Simulation summary

Calculations on an ordered monolayer of the carboxylic acid C7HF5O2 (R-COOH → RCOO* + H*, R = pentafluorophenyl, H* on a surface anion) on bare rutile SnO2(110) with rev-vdW-DF2 (remark: this kind of calculation missed its lab check; sensitive to the slab's thickness) yield a packing density with the lowest energy per molecule among 1.86, 2.33 and 3.11 of 1.86 molecules/nm².